DFT results

At the r2SCAN level, Zr4Al3 (P6/mmm) shows an elongation of the equilibrium crystal shape of 1, a flatness of the equilibrium crystal shape of 1, a percentage area of the main crystallographic form in the equilibrium habit of 25 %, a mean surface energy of the equilibrium morphology of 1.947 J m⁻², a 5 nm particle formation energy of -0.219 eV per atom and a sphericity (Wulff construction) of 0.98.

According to r2SCAN, tetragonal Nb3P (#86) has an elongation of the equilibrium crystal shape of 1.09, a flatness of the equilibrium crystal shape of 1, a percentage area of the main crystallographic form in the equilibrium habit of 33 %, a mean surface energy of the equilibrium morphology of 2.25 J m⁻², a 5 nm particle formation energy of -0.438 eV per atom and a sphericity (Wulff construction) of 0.96.

According to r2SCAN, open-framework Si (Si24) has an elongation of the equilibrium crystal shape of 1.152, a flatness of the equilibrium crystal shape of 1.06, a percentage area of the main crystallographic form in the equilibrium habit of 23 %, a mean surface energy of the equilibrium morphology of 1.29 J m⁻², a 5 nm particle formation energy of 0.329 eV per atom and a sphericity (Wulff construction) of 0.96. In experiments on Si (Fd-3m), the surface energy is 1.24 J/m².

At the r2SCAN+rVV10 level, hexagonal Pt2HgBi (#187) shows an elongation of the equilibrium crystal shape of 1.38, a flatness of the equilibrium crystal shape of 1, a percentage area of the main crystallographic form in the equilibrium habit of 37 %, a mean surface energy of the equilibrium morphology of 1.136 J m⁻², a 5 nm particle formation energy of 0.027 eV per atom and a sphericity (Wulff construction) of 0.95.

According to r2SCAN, hexagonal Hf2InB (#194) has an elongation of the equilibrium crystal shape of 1, a flatness of the equilibrium crystal shape of 1.03, a percentage area of the main crystallographic form in the equilibrium habit of 40 %, a mean surface energy of the equilibrium morphology of 1.76 J m⁻², a 5 nm particle formation energy of -0.244 eV per atom and a sphericity (Wulff construction) of 0.93.

According to r2SCAN, rhombohedral Ag6(TeO6)(O2) (#148) has an elongation of the equilibrium crystal shape of 1, a flatness of the equilibrium crystal shape of 1.26, a percentage area of the main crystallographic form in the equilibrium habit of 41 %, a mean surface energy of the equilibrium morphology of 0.55 J m⁻², a 5 nm particle formation energy of -0.317 eV per atom and a sphericity (Wulff construction) of 0.933.

According to r2SCAN+rVV10, cubic Ca6Mg2O (#225) has an elongation of the equilibrium crystal shape of 1, a flatness of the equilibrium crystal shape of 1, a mean surface energy of the equilibrium morphology of 0.672 J m⁻², a 5 nm particle formation energy of -0.551 eV per atom and a sphericity (Wulff construction) of 0.96.

According to r2SCAN, φ-Mn3Al10 has an elongation of the equilibrium crystal shape of 1.02, a flatness of the equilibrium crystal shape of 1, a percentage area of the main crystallographic form in the equilibrium habit of 32 %, a mean surface energy of the equilibrium morphology of 1.44 J m⁻², a 5 nm particle formation energy of -0.049 eV per atom and a sphericity (Wulff construction) of 0.97.

At the r2SCAN level, trigonal CaMg2N2 (#164) shows an elongation of the equilibrium crystal shape of 1, a flatness of the equilibrium crystal shape of 1.18, a percentage area of the main crystallographic form in the equilibrium habit of 78 %, a mean surface energy of the equilibrium morphology of 1.02 J m⁻², a 5 nm particle formation energy of -0.861 eV per atom and a sphericity (Wulff construction) of 0.843.

At the r2SCAN level, trigonal UV2O6 (#162) shows an elongation of the equilibrium crystal shape of 1, a flatness of the equilibrium crystal shape of 1.11, a percentage area of the main crystallographic form in the equilibrium habit of 75 %, a mean surface energy of the equilibrium morphology of 1.03 J m⁻², a 5 nm particle formation energy of -2.918 eV per atom and a sphericity (Wulff construction) of 0.93.

According to r2SCAN, tetragonal Zr3Sb (#82) has an elongation of the equilibrium crystal shape of 1, a flatness of the equilibrium crystal shape of 1, a percentage area of the main crystallographic form in the equilibrium habit of 27 %, a mean surface energy of the equilibrium morphology of 1.56 J m⁻², a 5 nm particle formation energy of -0.297 eV per atom and a sphericity (Wulff construction) of 0.97.

According to r2SCAN, ScHf5N6 (C2/m) has an elongation of the equilibrium crystal shape of 1, a flatness of the equilibrium crystal shape of 1.003, a mean surface energy of the equilibrium morphology of 1.67 J m⁻², a 5 nm particle formation energy of -1.790 eV per atom and a sphericity (Wulff construction) of 0.81.

According to r2SCAN, orthorhombic ZrIrZn (#63) has an elongation of the equilibrium crystal shape of 1.11, a flatness of the equilibrium crystal shape of 1.144, a percentage area of the main crystallographic form in the equilibrium habit of 30 %, a mean surface energy of the equilibrium morphology of 1.85 J m⁻², a 5 nm particle formation energy of -0.559 eV per atom and a sphericity (Wulff construction) of 0.94.

At the r2SCAN level, wakefieldite (YVO4) shows an elongation of the equilibrium crystal shape of 1.72, a flatness of the equilibrium crystal shape of 1, a percentage area of the main crystallographic form in the equilibrium habit of 65 %, a mean surface energy of the equilibrium morphology of 0.786 J m⁻², a 5 nm particle formation energy of -3.201 eV per atom and a sphericity (Wulff construction) of 0.84.

At the r2SCAN+rVV10 level, rhombohedral NaTaN2 (#166) shows an elongation of the equilibrium crystal shape of 1, a flatness of the equilibrium crystal shape of 1.05, a percentage area of the main crystallographic form in the equilibrium habit of 85 %, a mean surface energy of the equilibrium morphology of 1.16 J m⁻², a 5 nm particle formation energy of -1.041 eV per atom and a sphericity (Wulff construction) of 0.84.

According to r2SCAN, orthorhombic ZrCuGe (#62) has an elongation of the equilibrium crystal shape of 1.01, a flatness of the equilibrium crystal shape of 1.05, a percentage area of the main crystallographic form in the equilibrium habit of 24 %, a mean surface energy of the equilibrium morphology of 1.73 J m⁻², a 5 nm particle formation energy of -0.419 eV per atom and a sphericity (Wulff construction) of 0.95.

According to r2SCAN, monoclinic Mg5CdO6 (#12) has an elongation of the equilibrium crystal shape of 1, a flatness of the equilibrium crystal shape of 1.002, a percentage area of the main crystallographic form in the equilibrium habit of 67 %, a mean surface energy of the equilibrium morphology of 0.96 J m⁻², a 5 nm particle formation energy of -2.543 eV per atom and a sphericity (Wulff construction) of 0.81.

According to r2SCAN+rVV10, Nb2Se (C2/m) has an elongation of the equilibrium crystal shape of 1.5, a flatness of the equilibrium crystal shape of 1.29, a percentage area of the main crystallographic form in the equilibrium habit of 37 %, a mean surface energy of the equilibrium morphology of 1.31 J m⁻², a 5 nm particle formation energy of -0.425 eV per atom and a sphericity (Wulff construction) of 0.86.

According to r2SCAN+rVV10, hexagonal Li2BaMg3 (#191) has an elongation of the equilibrium crystal shape of 1.02, a flatness of the equilibrium crystal shape of 1, a percentage area of the main crystallographic form in the equilibrium habit of 27 %, a mean surface energy of the equilibrium morphology of 0.62 J m⁻², a 5 nm particle formation energy of 0.102 eV per atom and a sphericity (Wulff construction) of 0.97.

According to r2SCAN, rhombohedral KErTe2 (#166) has an elongation of the equilibrium crystal shape of 1.03, a flatness of the equilibrium crystal shape of 1, a percentage area of the main crystallographic form in the equilibrium habit of 87.9 %, a mean surface energy of the equilibrium morphology of 0.31 J m⁻² and a sphericity (Wulff construction) of 0.83.

At the r2SCAN level, cubic V6AlSn (#200) shows an elongation of the equilibrium crystal shape of 1, a flatness of the equilibrium crystal shape of 1, a mean surface energy of the equilibrium morphology of 2.07 J m⁻², a 5 nm particle formation energy of 0.088 eV per atom and a sphericity (Wulff construction) of 0.97.

At the r2SCAN+rVV10 level, monoclinic Fe(SCN)2 (#12) shows an elongation of the equilibrium crystal shape of 2.71, a flatness of the equilibrium crystal shape of 1.61, a percentage area of the main crystallographic form in the equilibrium habit of 40 %, a mean surface energy of the equilibrium morphology of 0.20 J m⁻², a 5 nm particle formation energy of 0.142 eV per atom and a sphericity (Wulff construction) of 0.73.

At the r2SCAN+rVV10 level, cubic Pr12Ni6Cd (#204) shows an elongation of the equilibrium crystal shape of 1, a flatness of the equilibrium crystal shape of 1, a mean surface energy of the equilibrium morphology of 1.13 J m⁻², a 5 nm particle formation energy of 0.025 eV per atom, a sphericity (Wulff construction) of 0.98 and a relative area of the {100} form in the equilibrium morphology of 12.5 %.

According to r2SCAN, orthorhombic YAu3 (#59) has an elongation of the equilibrium crystal shape of 1.09, a flatness of the equilibrium crystal shape of 1.047, a mean surface energy of the equilibrium morphology of 1.03 J m⁻², a 5 nm particle formation energy of -0.597 eV per atom and a sphericity (Wulff construction) of 0.95.